crystal, symmetry, method, result, expt.
WTa2, I4/mmm, GGA-PBEsol, density 17.84 g/cm³; mean distance to the nearest neighbour 2.771 Å; lattice constant a 3.225 Å; lattice constant c 9.771 Å; mean distance from the Ta site to its 8 nearest neighbours 2.819 Å, -
bcc Sn, #229, GGA-PBEsol, density 7.507 g/cm³; mean distance to the nearest neighbour 3.243 Å; lattice constant a 3.745 Å; mean distance from the Sn site to its 8 nearest neighbours 3.243 Å, "Sn (β (white), I41/amd): density = 7.31 g/cm³ (293 K)"
NbCd, #51, r²SCAN, density 8.939 g/cm³; mean distance to the nearest neighbour 2.814 Å; lattice constant a 4.851 Å; lattice constant b 2.892 Å; lattice constant c 5.437 Å; mean distance from the Cd site to its 12 nearest neighbours 3.021 Å, -
AuCu2I3, #156, GGA-PBEsol, density 6.936 g/cm³; mean distance to the nearest neighbour 2.591 Å; lattice constant a 4.265 Å; lattice constant c 21.42 Å; mean distance from the I site to its first shell of neighbours 2.599 Å, -
rock-salt VC, -, GGA-PBEsol, density 5.997 g/cm³; mean distance to the nearest neighbour 2.058 Å; lattice constant a 4.116 Å; mean distance from the V site to its 6 nearest neighbours 2.058 Å, "density = 5.71 g/cm³ (cubic, theoretical (fully dense)), a = 4.165 Å (B1)"
CdSnO2, P4mm, PBE+D3(BJ), density 6.416 g/cm³; mean distance to the nearest neighbour 2.221 Å; lattice constant a 3.968 Å; lattice constant c 4.326 Å; mean distance from the Cd site to its 4 nearest neighbours 2.243 Å, -
TaVSe5, #107, GGA-PBE, density 3.932 g/cm³; mean distance to the nearest neighbour 2.375 Å; lattice constant a 6.666 Å; lattice constant c 11.91 Å; mean distance from the Se site to its 2 nearest neighbours 2.422 Å, -
AgGa2, #139, GGA-PBEsol, density 8.023 g/cm³; mean distance to the nearest neighbour 2.862 Å; lattice constant a 2.902 Å; lattice constant c 12.15 Å; mean distance from the Ga site to its 12 nearest neighbours 2.897 Å, -